ordered Al₀.₆In₀.₄P₀.₄Sb₀.₆ (Cm, monoclinic)
functional: r²SCAN
electron band mass: 0.11 m₀

C28H24N2O4S4 (P-1), at 1.5 GPa
functional: rVV10
remark: doubtful: the cell isn't fully relaxed
electron band mass: 1.74 m₀

Cs₂SnCl₃Br (I4mm, tetragonal)
functional: r²SCAN
electron band mass: 0.27 m₀

R-Nb2O5 (C2/m), +2% biaxial strain in the (010) plane
functional: r²SCAN
electron band mass: 0.74 m₀
measured: Nb2O5 (α): electron mass 4 m_e (oxygen-deficient, n-type, Seebeck effect)

thallium(I) nitrite (P3₁21, trigonal), ε_biax = +2.4% in the (0001) plane
functional: optB88-vdW
electron band mass: 1.20 m₀

Mg3Zn3Se5Te (P3m1)
functional: BLYP
electron band mass: 0.15 m₀

C₁₆H₁₆N₂Se₄ (P-1, triclinic), in the C₁₆H₁₆N₂S₄ lattice
functional: r2SCAN+D3(BJ)
remark: doubtful
electron band mass: 1.64 m₀

Lu₂AlNbO₇ (Cm, monoclinic), ε_biax = -0.8% in the (001) plane
functional: r²SCAN
remark: doubtful
electron band mass: 2.72 m₀

C₁₂H₁₆CdN₂O₈ (C2/m, monoclinic), 4.5 GPa
functional: rVV10
electron band mass: 1.53 m₀

BaPbTeO₆ (P312, trigonal)
functional: TASK
electron band mass: 0.65 m₀

Sc₂NbVO₈ (Amm2, orthorhombic)
functional: r²SCAN
electron band mass: 1.52 m₀

N (C2/m), at 1.5 GPa
functional: r2SCAN+D3(BJ)
electron band mass: 1.62 m₀

CaSn₂O₅ (C2/c, monoclinic)
functional: GLLB-SC
electron band mass: 0.37 m₀

Pb₅CdSeTe₅ (P3m1, trigonal), in the Pb₅ZnSeTe₅ lattice
functional: LAK
electron band mass: 0.23 m₀

NaLi2Rh3S6 (R-3), -0.8% uniaxial strain along [0001]
functional: mTASK
electron band mass: 0.67 m₀

SrSc2O4 (C2/m)
functional: rev-vdW-DF2
electron band mass: 1.85 m₀

CaMgSn2P4 (I-4)
functional: DFT-LDA
electron band mass: 0.15 m₀

ordered PbHf₀.₅Ti₀.₅O₃ (Fm-3m, cubic)
functional: HISS
electron band mass: 0.29 m₀

Rb₂PdH₆ (Fm-3m, cubic)
functional: LDA+SOC
electron band mass: 0.68 m₀

ordered Sc₀.₅Ga₀.₂₅Al₀.₂₅N (P4mm, tetragonal)
functional: r²SCAN
remark: doubtful
electron band mass: 0.28 m₀

AgH₄C₂N₃Se₂ (P2₁/c, monoclinic), in the AgH₄C₂N₃S₂ lattice
functional: r2SCAN+D3(BJ)
electron band mass: 1.45 m₀

Cs₂SiS₃ (C2/m, monoclinic), uniaxial [100] strain of +1%
functional: EV93
electron band mass: 1.54 m₀

CO2 (P42/mnm), at 1.5 GPa
functional: sX-LDA
electron band mass: 0.66 m₀

Y₄C₃ (I-43d, cubic)
functional: mTASK
electron band mass: 0.26 m₀

HfSn₂S₆, atomically thin sheet
functional: GGA-PBEsol
electron band mass: 0.56 m₀

cubic rubidium cadmium trifluoride
functional: DFT-LDA
electron band mass: 0.42 m₀

Mg₂SnZn₂Te₅ (I-4m2, tetragonal)
functional: r²SCAN
electron band mass: 0.41 m₀

ordered Mg₀.₂₅Cd₀.₇₅S (R3m, rhombohedral)
functional: GGA-PBEsol
electron band mass: 0.15 m₀

ordered RbCd₀.₅Zn₀.₅F₃ (Fm-3m, cubic)
functional: r²SCAN
electron band mass: 0.45 m₀

RbAgF₆ (R-3m, rhombohedral)
functional: HSE
remark: doubtful
electron band mass: 3.13 m₀

wurtzite copper(I) hydride, ε_biax = -2.4% in the (0001) plane
functional: TPSS
electron band mass: 0.50 m₀

TiSi₂O₆ (C2, monoclinic), strained +3.6% in shear between [001] and [010]
functional: r²SCAN
remark: doubtful
electron band mass: 6.66 m₀